Computed values

## ordered Ga0.75Al0.25P [P-43m, no. 215], Bi-for-Al substitution, atomically ordered alloy
DFT (r2SCAN) results
Bader charge of the Bi atom (defect charge +2): 0.80 e
Bader charge of the Bi atom (defect charge +1): 0.82 e
Bader charge of the Bi atom (defect charge 0): 0.84 e